Calculated properties

* HfO₂, tetragonal, S.G. P42/nmc, 6.25% of cation sites occupied by Ce, in-plane lattice fixed to the polar phase's (001) plane at -2% biaxial strain, most stable orientation of this phase, one Hf₃₀Ce₂O₆₄ special quasirandom structure: DFT (LDA) (remark: not checked against measurements) shortest edge of the pseudocubic cell 4.906 Å, middle edge of the pseudocubic cell 5.096 Å, longest edge of the pseudocubic cell 5.131 Å
* antipolar orthorhombic Pbca ZrO₂ with an yttrium cation fraction of 6.25% and a compensating oxygen-vacancy concentration of 1.56% of O sites, σ = 0, single SQS configuration, Zr₃₀Y₂O₆₃: DFT (r2SCAN) shortest edge of the pseudocubic cell 5.062 Å, middle edge of the pseudocubic cell 5.126 Å, longest edge of the pseudocubic cell 5.281 Å
* monoclinic (P21/c) HfO2 with Sr on 3.12% of the cation sites and compensating vacancies on 1.56% of the O sites, clamped to the polar phase's (111) plane at -2% biaxial strain, in its own lowest orientation, one quasi-random Hf31SrO63 cell: r2SCAN+rVV10 (remark: not checked against measurements; the monoclinic phase is strongly distorted) shortest edge of the pseudocubic cell 5.037 Å, middle edge of the pseudocubic cell 5.135 Å, longest edge of the pseudocubic cell 5.340 Å
* antipolar orthorhombic Pbca ZrO₂ with an aluminum cation fraction of 6.25% and a compensating oxygen-vacancy concentration of 1.56% of O sites, in-plane lattice fixed to the polar phase's (111) plane at -2% biaxial strain, most stable orientation of this phase, one Zr₃₀Al₂O₆₃ special quasirandom structure: DFT (r2SCAN) (remark: not checked against measurements) shortest edge of the pseudocubic cell 5.024 Å, middle edge of the pseudocubic cell 5.067 Å, longest edge of the pseudocubic cell 5.202 Å
* tetragonal (P42/nmc) Hf₀.₅Zr₀.₅O₂:Sr with Sr at a cation-site fraction of 3.12% and compensating V_O at an O-site fraction of 1.56%, in-plane lattice fixed to the polar phase's (111) plane at -3% biaxial strain, most stable orientation of this phase, one Zr₁₆Hf₁₅SrO₆₃ special quasirandom structure: DFT (r2SCAN) (remark: not checked against measurements; the tetragonal cell is distorted, and is tetragonal only on average) shortest edge of the pseudocubic cell 5.124 Å, middle edge of the pseudocubic cell 5.134 Å, longest edge of the pseudocubic cell 5.278 Å
* tetragonal ZrO₂ (P42/nmc) whose cation sites are 6.25% Gd and 3.12% Ce and whose O sites are 1.56% vacant for charge compensation, σ = 0, single SQS configuration, Zr₂₉Gd₂CeO₆₃: DFT (r2SCAN) (remark: not checked against measurements) shortest edge of the pseudocubic cell 5.129 Å, middle edge of the pseudocubic cell 5.139 Å, longest edge of the pseudocubic cell 5.213 Å
* monoclinic (P21/c) Hf0.5Zr0.5O2 with Be on 3.12% of the cation sites and compensating vacancies on 1.56% of the O sites, clamped to the polar phase's (001) plane at +2% biaxial strain, in its own lowest orientation, one quasi-random Zr16Hf15BeO63 cell: DFT (r2SCAN) (remark: not checked against measurements) shortest edge of the pseudocubic cell 5.138 Å, middle edge of the pseudocubic cell 5.150 Å, longest edge of the pseudocubic cell 5.366 Å
* antipolar orthorhombic Pbca HfO₂ with an aluminum cation fraction of 6.25% and a compensating oxygen-vacancy concentration of 1.56% of O sites, in-plane lattice fixed to the polar phase's (111) plane at +2% biaxial strain, most stable orientation of this phase, one Hf₃₀Al₂O₆₃ special quasirandom structure: r2SCAN+rVV10 (remark: not checked against measurements) shortest edge of the pseudocubic cell 5.032 Å, middle edge of the pseudocubic cell 5.053 Å, longest edge of the pseudocubic cell 5.244 Å
* Ce-doped monoclinic (P21/c) ZrO₂ with 6.25% of the cation sites substituted, the dopants filling adjacent cation planes in turn, normal to the polar phase's c axis, relaxed lattice, Zr₃₀Ce₂O₆₄ simulation cell: DFT-PBEsol shortest edge of the pseudocubic cell 5.156 Å, middle edge of the pseudocubic cell 5.229 Å, longest edge of the pseudocubic cell 5.324 Å
* HfO₂, tetragonal, S.G. P42/nmc, 12.5% of cation sites occupied by Ti, in-plane lattice fixed to the polar phase's (001) plane at +2% biaxial strain, most stable orientation of this phase, one Hf₂₈Ti₄O₆₄ special quasirandom structure: DFT (LDA) (remark: not checked against measurements; the tetragonal cell is distorted, and is tetragonal only on average) shortest edge of the pseudocubic cell 4.950 Å, middle edge of the pseudocubic cell 5.036 Å, longest edge of the pseudocubic cell 5.259 Å
* Y,Ta co-doped antipolar orthorhombic Pbca ZrO₂ with 6.25% Y and 6.25% Ta on the cation sites, in-plane lattice fixed to the polar phase's (001) plane at -2% biaxial strain, most stable orientation of this phase, one Zr₂₈Y₂Ta₂O₆₄ special quasirandom structure: r2SCAN+rVV10 (remark: not checked against measurements) shortest edge of the pseudocubic cell 4.967 Å, middle edge of the pseudocubic cell 5.168 Å, longest edge of the pseudocubic cell 5.267 Å
* antipolar orthorhombic Hf₀.₅Zr₀.₅O₂ (Pbca) with 12.5% of the cations replaced by V and 6.25% of the anions by N, σ = 0, single SQS configuration, Hf₁₄Zr₁₄V₄O₆₀N₄: DFT-PBEsol (remark: not checked against measurements) shortest edge of the pseudocubic cell 4.965 Å, middle edge of the pseudocubic cell 5.035 Å, longest edge of the pseudocubic cell 5.193 Å
* tetragonal (P42/nmc) HfO2 with Ce on 9.38% of the cation sites, stress-free, one quasi-random Hf29Ce3O64 cell: hybrid DFT (HSE06) (remark: not checked against measurements) shortest edge of the pseudocubic cell 5.090 Å, middle edge of the pseudocubic cell 5.095 Å, longest edge of the pseudocubic cell 5.209 Å
* antipolar orthorhombic Pbca ZrO₂ with a strontium cation fraction of 3.12% and a compensating oxygen-vacancy concentration of 1.56% of O sites, in-plane lattice fixed to the polar phase's (001) plane at +3% biaxial strain, most stable orientation of this phase, one Zr₃₁SrO₆₃ special quasirandom structure: DFT (LDA) (remark: not checked against measurements) shortest edge of the pseudocubic cell 4.871 Å, middle edge of the pseudocubic cell 5.172 Å, longest edge of the pseudocubic cell 5.379 Å
* antipolar orthorhombic Pbca Hf₀.₅Zr₀.₅O₂ with a magnesium cation fraction of 3.12% and a compensating oxygen-vacancy concentration of 1.56% of O sites, in-plane lattice fixed to the polar phase's (001) plane at -2% biaxial strain, most stable orientation of this phase, one Zr₁₆Hf₁₅MgO₆₃ special quasirandom structure: DFT-PBEsol (remark: not checked against measurements) shortest edge of the pseudocubic cell 4.932 Å, middle edge of the pseudocubic cell 5.129 Å, longest edge of the pseudocubic cell 5.238 Å
* tetragonal (P42/nmc) ZrO2 with La on 6.25% of the cation sites and compensating vacancies on 1.56% of the O sites, clamped to the polar phase's (001) plane at -3% biaxial strain, in its own lowest orientation, one quasi-random Zr30La2O63 cell: DFT (LDA) (remark: not checked against measurements) shortest edge of the pseudocubic cell 4.890 Å, middle edge of the pseudocubic cell 5.082 Å, longest edge of the pseudocubic cell 5.189 Å
* tetragonal HfO₂ (P42/nmc) whose cation sites are 3.12% La and 3.12% Sc and whose O sites are 1.56% vacant for charge compensation, σ = 0, single SQS configuration, Hf₃₀LaScO₆₃: DFT (LDA) (remark: not checked against measurements; the tetragonal cell is distorted, and is tetragonal only on average) shortest edge of the pseudocubic cell 5.037 Å, middle edge of the pseudocubic cell 5.039 Å, longest edge of the pseudocubic cell 5.097 Å
* antipolar orthorhombic Pbca HfO₂ with a cobalt cation fraction of 9.38% and a compensating oxygen-vacancy concentration of 4.69% of O sites, σ = 0, single SQS configuration, Hf₂₉Co₃O₆₁: DFT-PBEsol (remark: not checked against measurements) shortest edge of the pseudocubic cell 5.002 Å, middle edge of the pseudocubic cell 5.064 Å, longest edge of the pseudocubic cell 5.170 Å
* tetragonal (P42/nmc) Hf₀.₅Zr₀.₅O₂:Y with Y at a cation-site fraction of 6.25% and compensating V_O at an O-site fraction of 1.56%, in-plane lattice fixed to the polar phase's (111) plane at 0% biaxial strain, most stable orientation of this phase, one Hf₁₅Zr₁₅Y₂O₆₃ special quasirandom structure: DFT (r2SCAN) (remark: not checked against measurements) shortest edge of the pseudocubic cell 5.092 Å, middle edge of the pseudocubic cell 5.103 Å, longest edge of the pseudocubic cell 5.201 Å
* orthorhombic Pbca (antipolar) Hf₀.₅Zr₀.₅O₂ doped with Si at a 3.12% cation-site fraction and made O-deficient by uncompensated vacancies on 1.56% of O sites, σ = 0, single SQS configuration, Zr₁₆Hf₁₅SiO₆₃: DFT (LDA) (remark: not checked against measurements) shortest edge of the pseudocubic cell 4.954 Å, middle edge of the pseudocubic cell 4.998 Å, longest edge of the pseudocubic cell 5.181 Å
* non-polar orthorhombic (Pbcn) HfO2 with Mg on 6.25% of the cation sites and compensating vacancies on 3.12% of the O sites, stress-free, one quasi-random Hf30Mg2O62 cell: DFT-PBEsol (remark: not checked against measurements) shortest edge of the pseudocubic cell 4.948 Å, middle edge of the pseudocubic cell 5.174 Å, longest edge of the pseudocubic cell 5.614 Å
* antipolar orthorhombic Pbca Hf₀.₅Zr₀.₅O₂ with a calcium cation fraction of 3.12% and a compensating oxygen-vacancy concentration of 1.56% of O sites, in-plane lattice fixed to the polar phase's (111) plane at +1% biaxial strain, most stable orientation of this phase, one Zr₁₆Hf₁₅CaO₆₃ special quasirandom structure: DFT (r2SCAN) (remark: not checked against measurements) shortest edge of the pseudocubic cell 5.066 Å, middle edge of the pseudocubic cell 5.119 Å, longest edge of the pseudocubic cell 5.286 Å
* calcium-doped tetragonal Hf₀.₅Zr₀.₅O₂ (P42/nmc), 3.12% of cation sites, with O vacancies on 1.56% (compensating) plus 3.12% (uncompensated) of O sites, σ = 0, single SQS configuration, Zr₁₆Hf₁₅CaO₆₁: hybrid DFT (HSE06) (remark: not checked against measurements; the tetragonal cell is distorted, and is tetragonal only on average) shortest edge of the pseudocubic cell 5.082 Å, middle edge of the pseudocubic cell 5.089 Å, longest edge of the pseudocubic cell 5.169 Å
* antipolar Pbca-HfO₂ with 1.56% O-site vacancies that are not charge-compensated, epitaxially constrained to the polar phase's -2% biaxially strained (001) plane, in its own most stable orientation, Hf₃₂O₆₃ cell: DFT (r2SCAN) (remark: not checked against measurements) shortest edge of the pseudocubic cell 4.929 Å, middle edge of the pseudocubic cell 5.140 Å, longest edge of the pseudocubic cell 5.233 Å
* tetragonal (P42/nmc) HfO2 with Si on 12.5% of the cation sites, with the dopants filling adjacent cation planes in turn, normal to the polar phase's c axis, stress-free, Hf28Si4O64 cell: DFT-PBEsol (remark: not checked against measurements; the tetragonal cell is distorted, and is tetragonal only on average) shortest edge of the pseudocubic cell 4.994 Å, middle edge of the pseudocubic cell 4.996 Å, longest edge of the pseudocubic cell 5.209 Å
* barium and niobium co-doped ZrO₂, monoclinic P21/c polymorph, 3.12% and 6.25% of cation sites respectively, σ = 0, single SQS configuration, Zr₂₉Nb₂BaO₆₄: DFT-PBEsol (remark: not checked against measurements) shortest edge of the pseudocubic cell 5.139 Å, middle edge of the pseudocubic cell 5.226 Å, longest edge of the pseudocubic cell 5.290 Å
* tetragonal (P42/nmc) HfO2 with Gd on 6.25% of the cation sites, Si on 3.12% of the cation sites and compensating vacancies on 1.56% of the O sites, stress-free, one quasi-random Hf29Gd2SiO63 cell: DFT (LDA) (remark: not checked against measurements) shortest edge of the pseudocubic cell 5.029 Å, middle edge of the pseudocubic cell 5.029 Å, longest edge of the pseudocubic cell 5.081 Å
* t-phase Hf₀.₅Zr₀.₅O₂ (space group P42/nmc), σ = 0, single SQS configuration, Hf₁₆Zr₁₆O₆₄: r2SCAN+rVV10 shortest edge of the pseudocubic cell 5.064 Å, middle edge of the pseudocubic cell 5.064 Å, longest edge of the pseudocubic cell 5.190 Å
* antipolar o-ZrO₂ (Pbca) containing 6.25% Gd and 3.12% Ti on a cation basis plus compensating V_O on 1.56% of the O sublattice, σ = 0, single SQS configuration, Zr₂₉Gd₂TiO₆₃: DFT-PBEsol (remark: not checked against measurements) shortest edge of the pseudocubic cell 5.053 Å, middle edge of the pseudocubic cell 5.077 Å, longest edge of the pseudocubic cell 5.259 Å
* P21/c HfO₂ with 6.25% Y on the cation sublattice, 1.56% compensating vacancies on the O sublattice and sequential dopant filling of adjacent (010) cation planes (indexed in the polar cell), relaxed lattice, Hf₃₀Y₂O₆₃ simulation cell: DFT (LDA) shortest edge of the pseudocubic cell 5.071 Å, middle edge of the pseudocubic cell 5.154 Å, longest edge of the pseudocubic cell 5.232 Å
* ZrO₂ (polar orthorhombic Pca2₁) doped with Ca on 3.12% of the cation sublattice and charge-balanced by vacancies on 1.56% of O sites, in-plane lattice fixed to the polar phase's (001) plane at +2% biaxial strain, most stable orientation of this phase, one Zr₃₁CaO₆₃ special quasirandom structure: r2SCAN+rVV10 (remark: not checked against measurements) shortest edge of the pseudocubic cell 5.007 Å, middle edge of the pseudocubic cell 5.166 Å, longest edge of the pseudocubic cell 5.378 Å
* tetragonal HfO₂ (P42/nmc) whose cation sites are 12.5% Gd and 6.25% Ti and whose O sites are 3.12% vacant for charge compensation, σ = 0, single SQS configuration, Hf₂₆Gd₄Ti₂O₆₂: DFT (LDA) (remark: not checked against measurements; the tetragonal cell is distorted, and is tetragonal only on average; nearer to cubic than to tetragonal) shortest edge of the pseudocubic cell 5.056 Å, middle edge of the pseudocubic cell 5.064 Å, longest edge of the pseudocubic cell 5.080 Å